{"formula": "NiAs-type SnCu", "sg": "P63/mmc", "xc": "DFT-PBE", "density of states within about 0.2 eV of the Fermi level [states/eV per atom]": 0.337, "mean Fermi velocity [10⁵ m/s]": 11.01}